Calculated properties

monoclinic Hg3Cd3S2Te4 (Pm), neutral Te monovacancy (site 2 of 4), 24-atom cell | DFT (PBEsol) | theoretical E_LUMO − E_HOMO 0.051 eV
Nb14WPt (Cmmm), neutral C interstitial, 32-atom cell | optB88-vdW | mean density of states in a window of roughly ±0.4 eV centred on E_F 0.920 states/eV per atom
Fe3PtNi4 (I4/mmm) | DFT (PBEsol) | mean density of states in a window of roughly ±0.4 eV centred on E_F 0.846 states/eV per atom | DOS spin polarization near E_F -54.30 % | maximum site-projected spin moment 2.828 Bohr magnetons
tetragonal CuAg2AsS4 (I-4), Au on the Ag site (site 1 of 2), 1 in 8 | PET-OMAD-S (machine-learned potential) | energy of substitution 0.46 eV
tetragonal Ga4Au3La2Mg (P-4m2), neutral interstitial Mg, 30-atom cell, from the pure elements | HSE06 hybrid DFT (remark: doubtful: it includes the strain energy of another functional's geometry) | formation energy E_f 2.02 eV
MgIn2Po4 (I-42m), (101) surface, 5.7 Å film | HISS | theoretical minimum direct band gap 2.127 eV
La2PtZn3Ga4 (P-4m2), neutral Pt vacancy, 40-atom cell, from the pure elements | r2SCAN meta-GGA | formation energy E_f 2.32 eV
tetragonal CrHf2Si2 (P4/mbm) | DFT-LDA | mean density of states in a window of roughly ±0.2 eV centred on E_F 0.505 states/eV per atom
Mo3Pd13 (Amm2), Cu substituting for Pd (site 1 of 7), 1 in 26 | HSE06 hybrid DFT | energy of substitution 0.26 eV
(11-20) rhombohedral CuAgF6 surface (R-3), 5.2 Å film | PBEsol+U | magnetization M 0.00 μ_B/atom
(110) tetragonal Al2YLa surface (P4/mmm), 5.2 Å film | r2SCAN meta-GGA | γ_surf 1.00 J/m²
GdVO4 (I41/amd), Zr substituting for Gd, 1 in 6 | DFT (PBEsol) | energy of substitution 1.48 eV